gaseous ZnMe(CF3), name: methyl(trifluoromethyl)zinc by binary-encounter-Bethe (BEB) theory on Hartree-Fock orbitals with an ωB97M-V threshold (remark: not checked against measurements) → total electron-impact ionization cross section at 12 eV 0.159 Å², total electron-impact ionization cross section at 15 eV 0.581 Å², total electron-impact ionization cross section at 20 eV 1.96 Å², total electron-impact ionization cross section at 30 eV 4.84 Å², total electron-impact ionization cross section at 50 eV 7.94 Å², total electron-impact ionization cross section at 70 eV 9.15 Å²
gaseous GaO2, name: gallium dioxide by binary-encounter-Bethe (BEB) theory on Hartree-Fock orbitals with an ωB97M-V threshold (remark: not checked against measurements) → total electron-impact ionization cross section at 12 eV 0.0792 Å², total electron-impact ionization cross section at 15 eV 0.582 Å², total electron-impact ionization cross section at 20 eV 1.62 Å², total electron-impact ionization cross section at 30 eV 3.19 Å², total electron-impact ionization cross section at 50 eV 4.75 Å², total electron-impact ionization cross section at 70 eV 5.32 Å²
gaseous GaH2Br, name: bromodihydridogallium by binary-encounter-Bethe (BEB) theory on Hartree-Fock orbitals with an ωB97M-V threshold (remark: not checked against measurements) → total electron-impact ionization cross section at 12 eV 0.324 Å², total electron-impact ionization cross section at 15 eV 1.63 Å², total electron-impact ionization cross section at 20 eV 3.65 Å², total electron-impact ionization cross section at 30 eV 6.04 Å², total electron-impact ionization cross section at 50 eV 7.66 Å², total electron-impact ionization cross section at 70 eV 7.82 Å²
gaseous GeCl3(OCH2CF3), name: trichloro(2,2,2-trifluoroethoxy)germane by binary-encounter-Bethe (BEB) theory on Hartree-Fock orbitals with an ωB97M-V threshold (remark: not checked against measurements) → total electron-impact ionization cross section at 12 eV 0.0480 Å², total electron-impact ionization cross section at 15 eV 0.962 Å², total electron-impact ionization cross section at 20 eV 4.19 Å², total electron-impact ionization cross section at 30 eV 10.0 Å², total electron-impact ionization cross section at 50 eV 15.8 Å², total electron-impact ionization cross section at 70 eV 17.7 Å²
gaseous CCl4, name: carbon tetrachloride by binary-encounter-Bethe (BEB) theory on Hartree-Fock orbitals with an ωB97M-V threshold (remark: not checked against measurements) → total electron-impact ionization cross section at 12 eV 0.162 Å², total electron-impact ionization cross section at 15 eV 1.57 Å², total electron-impact ionization cross section at 20 eV 4.72 Å², total electron-impact ionization cross section at 30 eV 9.24 Å², total electron-impact ionization cross section at 50 eV 13.0 Å², total electron-impact ionization cross section at 70 eV 13.8 Å²
gaseous SiHMe3, name: trimethylsilane by binary-encounter-Bethe (BEB) theory on Hartree-Fock orbitals with an ωB97M-V threshold (remark: not checked against measurements) → total electron-impact ionization cross section at 12 eV 0.307 Å², total electron-impact ionization cross section at 15 eV 1.42 Å², total electron-impact ionization cross section at 20 eV 4.50 Å², total electron-impact ionization cross section at 30 eV 8.79 Å², total electron-impact ionization cross section at 50 eV 12.1 Å², total electron-impact ionization cross section at 70 eV 12.6 Å²
gaseous SiH3(OtBu), name: (tert-butoxy)silane by binary-encounter-Bethe (BEB) theory on Hartree-Fock orbitals with an ωB97M-V threshold (remark: not checked against measurements) → total electron-impact ionization cross section at 12 eV 0.209 Å², total electron-impact ionization cross section at 15 eV 1.25 Å², total electron-impact ionization cross section at 20 eV 4.60 Å², total electron-impact ionization cross section at 30 eV 9.92 Å², total electron-impact ionization cross section at 50 eV 14.5 Å², total electron-impact ionization cross section at 70 eV 15.5 Å²
gaseous SF3Br, name: bromotrifluorosulfur by binary-encounter-Bethe (BEB) theory on Hartree-Fock orbitals with an ωB97M-V threshold (remark: not checked against measurements) → total electron-impact ionization cross section at 12 eV 0.0505 Å², total electron-impact ionization cross section at 15 eV 0.721 Å², total electron-impact ionization cross section at 20 eV 2.09 Å², total electron-impact ionization cross section at 30 eV 4.77 Å², total electron-impact ionization cross section at 50 eV 7.56 Å², total electron-impact ionization cross section at 70 eV 8.56 Å²